First-principles data

We ran DFT-HSE06 on a vacancy of S in free-standing monolayer GaS (remark: such values missed their lab check) and found that its transition level above valence band (0/-1) is 2.63 eV, its transition level below conduction band (0/-1) is 0.61 eV, its transition level relative to the vacuum level (0/-1) is -4.15 eV, its transition level above valence band (-1/-2) is 3.36 eV, its transition level below conduction band (-1/-2) is -0.12 eV and its transition level relative to the vacuum level (-1/-2) is -3.42 eV.